| Compound | Space group | System | Method | Theoretical band gap [eV] | experiment |
|---|---|---|---|---|---|
| ilmenite-type CdSnO3 | - | - | HSE03 | 2.5 | band gap = 3.07 eV (ilmenite) |
| cubic Au | Im-3m, No. 229 | (110) surface, 4.6 Å thin film | PW91+SOC | 0.0 | bulk Au (phase not stated): band gap = 0 eV (a metal, no gap) |
| cubic Li3Sb | Fm-3m, No. 225 | (110) surface, 18.5 Å thin film | HSEsol | 1.5 | bulk Li3Sb (β, Fm-3m): band gap = 1.25 eV |
| monoclinic WMoS3Te | Pm, No. 6 | free-standing 2D crystal, 2-layer-thick film | PBE0@PBE | 1.8 | - |
| HfO2 | P-3m1 | - | HSE06@PBE | 6.3 | HfO2 (phase not stated): band gap = 5.8 eV (approximate) |
| CuPt-type GaInAs2 | - | - | DFT (LDA) | 0.0 | Ga0.5In0.5As (alloy): band gap = 0.8 eV (polycrystal, 100 K, direct, n = 5e16 to 2.5e18 cm-3, photoconductivity) |
| orthorhombic Ti2WGe6 | C222, No. 21 | (001) surface, 20.1 Å thin film | DFT (LDA) | 0.0 | - |
| monoclinic Ti2BC | P21/m, No. 11 | (100) surface, 13.1 Å thin film | DFT (LDA) | 0.0 | - |
| fcc Ca | Fm-3m | - | DFT (LDA) | 0.0 | band gap = 0 eV (fcc, a metal, no gap) |
| SrCaH4 | - | (010)-oriented slab, about 14 Å thick, orientation given in the ordered crystal's axes, with chlorine in place of the outermost hydrogen | DFT (LDA) | 2.8 | - |
| CsRb3Na2O6 | Pmm2 | - | HSE06@PBE | 2.5 | - |
| WMoO6 | Pmn21 | - | DFT-PBE | 1.2 | - |